First-principles data

## reaction Ti(N(CH3)2)2* → Ti(CH3NCH2)(N(CH3)2)* + H* on Si-terminated C49-TiSi2(021) (axes a < c < b)
rev-vdW-DF2 results
remark: the barrier may be too low, as DFT didn't follow the whole path
C-H distance in the transition state (breaking bond): 1.57 Å
magnitude of the transition state's imaginary frequency (rigid slab): 785 cm-1
net Bader charge on the adsorbate in the transition state: -0.50 e
zero-point correction to the forward barrier: -0.14 eV

## reaction cyclo[CH2CHCHCHCHCH]* → C6H6* + H* on Si-terminated TiSi(210) (axes b < c < a)
rev-vdW-DF2 results
C-H distance in the transition state (breaking bond): 1.37 Å
magnitude of the transition state's imaginary frequency (rigid slab): 458 cm-1
net Bader charge on the adsorbate in the transition state: -0.33 e
zero-point correction to the forward barrier: -0.12 eV

## the reaction Mo(CH2CHCH2)Cp(CO)2* → Mo(CH2CHCH)Cp(CO)2* + H* on Mo(110) precovered with 1.7 CH2CHCH2 per nm², 1.75 nm² cell
rev-vdW-DF2 results
C-H distance in the transition state (breaking bond): 1.61 Å
magnitude of the transition state's imaginary frequency (rigid slab): 1075 cm-1
net Bader charge on the adsorbate in the transition state: -3.02 e
zero-point correction to the forward barrier: -0.15 eV

## reaction Co(acac)2* → Co(CH3C(O)CHC(CH2)O)(acac)* + H* on Si-terminated CoSi2(111), acac: acetylacetonate
rev-vdW-DF2 results
C-H distance in the transition state (breaking bond): 1.48 Å
magnitude of the transition state's imaginary frequency (rigid slab): 927 cm-1
net Bader charge on the adsorbate in the transition state: -1.04 e
zero-point correction to the forward barrier: -0.16 eV

## reaction tmm* → CH2C(CH)CH2* + H* on Ru(10-15), tmm: trimethylenemethane
rev-vdW-DF2 results
C-H distance in the transition state (breaking bond): 1.66 Å
magnitude of the transition state's imaginary frequency (rigid slab): 814 cm-1
net Bader charge on the adsorbate in the transition state: -0.62 e
zero-point correction to the forward barrier: -0.19 eV

## CH$_{2}$CHC(O)CHCHCHC* + O* -> CH$_{2}$CHC(O)CHCCHC* + OH* on Rh (111)
rev-vdW-DF2 results
C-H distance in the transition state (breaking bond): 1.61 Å
H-O distance in the transition state (forming bond): 1.09 Å
magnitude of the transition state's imaginary frequency (rigid slab): 642 cm-1
net Bader charge on the adsorbate in the transition state: -1.37 e
zero-point correction to the forward barrier: -0.17 eV

## reaction Sc(acac)* → Sc(CH3C(O)CHC(CH2)O)* + H* on Al/Sc-terminated Al3Sc(111), acac: acetylacetonate
rev-vdW-DF2 results
C-H distance in the transition state (breaking bond): 1.49 Å
magnitude of the transition state's imaginary frequency (rigid slab): 941 cm-1
net Bader charge on the adsorbate in the transition state: -0.17 e
zero-point correction to the forward barrier: -0.17 eV

## the reaction Ru(C6H6)(chd)* → Ru(cyclo[CH2CHCHCHCHCH])(C6H6)* + H* on Al-terminated RuAl(100), chd: 1,3-cyclohexadiene
rev-vdW-DF2 results
remark: the barrier may be too low, as DFT didn't follow the whole path
C-H distance in the transition state (breaking bond): 1.58 Å
magnitude of the transition state's imaginary frequency (rigid slab): 709 cm-1
net Bader charge on the adsorbate in the transition state: -1.51 e
zero-point correction to the forward barrier: -0.19 eV

## reaction Ni(iPr-dad)2* → Ni(CH3CH(CH3)NCHCHNC(CH3)CH3)(iPr-dad)* + H* on Al/Ni-terminated NiAl(110), iPr-dad: 1,4-diisopropyl-1,4-diazabutadiene
rev-vdW-DF2 results
C-H distance in the transition state (breaking bond): 1.90 Å
magnitude of the transition state's imaginary frequency (rigid slab): 248 cm-1
net Bader charge on the adsorbate in the transition state: -0.28 e
zero-point correction to the forward barrier: -0.17 eV

## reaction Ru(acac)2(CO)2* → Ru(CH3C(O)CC(CH3)O)(acac)(CO)2* + H* on Ru/Si-terminated CsCl-type RuSi(110), acac: acetylacetonate
rev-vdW-DF2 results
C-H distance in the transition state (breaking bond): 1.67 Å
magnitude of the transition state's imaginary frequency (rigid slab): 816 cm-1
net Bader charge on the adsorbate in the transition state: -1.79 e
zero-point correction to the forward barrier: -0.18 eV

## reaction Co(Cp)* → Co(cyclo[CCHCHCHCH])* + H* on Al/Co-terminated CoAl(110)
rev-vdW-DF2 results
C-H distance in the transition state (breaking bond): 1.55 Å
magnitude of the transition state's imaginary frequency (rigid slab): 948 cm-1
net Bader charge on the adsorbate in the transition state: -0.72 e
zero-point correction to the forward barrier: -0.18 eV

## CH$_{3}$CH$_{2}$CHC(ads) → CH$_{3}$CHCHC(ads) + H(ads) on Al-terminated θ-phase CuAl$_{2}$(001)
rev-vdW-DF2 results
C-H distance in the transition state (breaking bond): 1.64 Å
magnitude of the transition state's imaginary frequency (rigid slab): 783 cm-1
net Bader charge on the adsorbate in the transition state: -2.31 e
zero-point correction to the forward barrier: -0.18 eV

## CH$_{3}$N(CH$_{3}$)CH$_{2}$CHN(CH$_{2}$)CH$_{3}$* → CH$_{3}$N(CH$_{3}$)CH$_{2}$CHN(CH$_{2}$)CH$_{2}$* + H* on the Si-terminated NiSi$_{2}$(111) surface
rev-vdW-DF2 results
remark: the barrier may be too low, as DFT didn't follow the whole path
C-H distance in the transition state (breaking bond): 1.84 Å
magnitude of the transition state's imaginary frequency (rigid slab): 311 cm-1
net Bader charge on the adsorbate in the transition state: -1.21 e
zero-point correction to the forward barrier: -0.13 eV

## CH$_{3}$C(O)NC* + O* -> CH$_{2}$C(O)NC* + OH* on Ni (111)
rev-vdW-DF2 results
C-H distance in the transition state (breaking bond): 1.60 Å
H-O distance in the transition state (forming bond): 1.11 Å
magnitude of the transition state's imaginary frequency (rigid slab): 508 cm-1
net Bader charge on the adsorbate in the transition state: -1.41 e
zero-point correction to the forward barrier: -0.16 eV

## reaction MoH2Cp2* → MoH2(cyclo[CCHCHCHCH])(Cp)* + H* on Mo/N-terminated β-Mo2N(001)
rev-vdW-DF2 results
remark: it probably has a faster way to split
C-H distance in the transition state (breaking bond): 1.53 Å
magnitude of the transition state's imaginary frequency (rigid slab): 1035 cm-1
net Bader charge on the adsorbate in the transition state: -1.44 e
zero-point correction to the forward barrier: -0.15 eV

## the reaction Ir(MeCp)(chd)* + O* → Ir(cyclo[CH2CHCHCHCHCH])(MeCp)* + OH* on Ir(111) precovered with 7.4 O per nm², 1.61 nm² cell, chd: 1,3-cyclohexadiene
rev-vdW-DF2 results
remark: the barrier may be too high, as the path starts above the reactants' lowest state
C-H distance in the transition state (breaking bond): 1.21 Å
H-O distance in the transition state (forming bond): 1.46 Å
magnitude of the transition state's imaginary frequency (rigid slab): 371 cm-1
net Bader charge on the adsorbate in the transition state: 0.09 e
zero-point correction to the forward barrier: -0.08 eV

## CH$_{3}$CH(CH$_{3}$)NC(CH$_{3}$)NC(CH$_{3}$)CH$_{3}$(a) → CH$_{3}$CH(CH$_{3}$)NC(CH$_{3}$)NC(CH$_{2}$)CH$_{3}$(a) + H(a) on the Cu(111) facet
rev-vdW-DF2 results
C-H distance in the transition state (breaking bond): 1.56 Å
magnitude of the transition state's imaginary frequency (rigid slab): 1012 cm-1
net Bader charge on the adsorbate in the transition state: -0.42 e
zero-point correction to the forward barrier: -0.19 eV

## reaction C6H6* → cyclo[CCHCHCHCHCH]* + H* on Si-terminated Mo3Si(110)
rev-vdW-DF2 results
C-H distance in the transition state (breaking bond): 1.73 Å
magnitude of the transition state's imaginary frequency (rigid slab): 198 cm-1
net Bader charge on the adsorbate in the transition state: -0.69 e
zero-point correction to the forward barrier: -0.17 eV

## the reaction CH2CCH2* → CH2CCH* + H* on Al/Ir-terminated IrAl(110)
rev-vdW-DF2 results
C-H distance in the transition state (breaking bond): 1.33 Å
magnitude of the transition state's imaginary frequency (rigid slab): 376 cm-1
net Bader charge on the adsorbate in the transition state: -0.70 e
zero-point correction to the forward barrier: -0.15 eV

## the reaction Ta(C2H5)Cl4* → Ta(C2H4)Cl4* + H* on Al-terminated Al3Ta(110)
rev-vdW-DF2 results
remark: the barrier may be too low, as DFT didn't follow the whole path
C-H distance in the transition state (breaking bond): 1.56 Å
magnitude of the transition state's imaginary frequency (rigid slab): 805 cm-1
net Bader charge on the adsorbate in the transition state: -2.15 e
zero-point correction to the forward barrier: -0.11 eV

## CH$_{3}$CNHCH$_{3}$(ads) → CH$_{3}$CNHCH$_{2}$(ads) + H(ads) on Ni-terminated δ-Ni$_{2}$Si(100) (axes b < a < c)
rev-vdW-DF2 results
C-H distance in the transition state (breaking bond): 1.65 Å
magnitude of the transition state's imaginary frequency (rigid slab): 841 cm-1
net Bader charge on the adsorbate in the transition state: -0.09 e
zero-point correction to the forward barrier: -0.14 eV

## CH$_{3}$C(CH$_{2}$)N* → CH$_{3}$C(CH)N* + H* on the Si-terminated (10$\bar{1}$1) surface of hexagonal MoSi$_{2}$
rev-vdW-DF2 results
C-H distance in the transition state (breaking bond): 1.55 Å
magnitude of the transition state's imaginary frequency (rigid slab): 793 cm-1
net Bader charge on the adsorbate in the transition state: -1.93 e
zero-point correction to the forward barrier: -0.16 eV